According to DFT-r2SCAN, a neutral Hf vacancy defect (site 2 of 3) in a sheet of ordered Hf0.75Ti0.25S1.25Se0.75 (36-atom cell, chemical potentials of the pure elements) (remark: doubtful) has a defect formation energy of 7.71 eV.
At the OFR2 level, tetragonal Mg5Rh4Pt (space group #123) (remark: doubtful: it includes the strain energy of another functional's geometry) shows an enthalpy of formation of -0.49 eV per atom.
According to DFT-r2SCAN, tetragonal ScFe4P2 (space group #136) (remark: doubtful: it includes the strain energy of another functional's geometry) has an enthalpy of formation of -0.53 eV per atom.
At the GFN1-xTB (tight binding) level, monoclinic ordered Sn0.5Ge0.5Si2N4 (space group #6) shows a volume of 11.9 Å³ per atom.